Computed values

Within r²SCAN on r²SCAN+rVV10 geometries, a surface Hf atom (bonded to 4 O, and to 2 O of the adsorbate; 0.8 Å below the adsorbate-free surface's top heavy atom) beside reacted acetylacetone (enol) (split into C5H7O2 (on Hf) and H (on O)) on HfO2(001) (monoclinic, clean surface) (areal coverage of 0.95 per square nanometer) (remark: the surface is metastable, as it has a lower form; other products may be lower) is found to have a ground-state Bader charge of Hf of 2.59 e and a Bader charge on Hf in the core-hole state, including the charge of the hole of 2.74 e.